First-principles data

According to AM05, cubic cesium lead bromide (+1.5% biaxial strain in the (001) plane, other dimensions held) (remark: doubtful) has a strain energy of 3.109 meV atom⁻¹.